Calculated properties

We ran B3LYP-D4/C-PCM with no outer waters on the [MoOCl2(OH)3]²⁻ dianion in the aqueous phase (distorted octahedral geometry, doublet spin state) and found that its internuclear distance of the Mo–Cl bond is 2.600 Å, its r(Mo-oxo) is 1.717 Å, its shortest Mo–OH bond length is 1.966 Å and its maximum Mo–OH bond distance is 2.017 Å.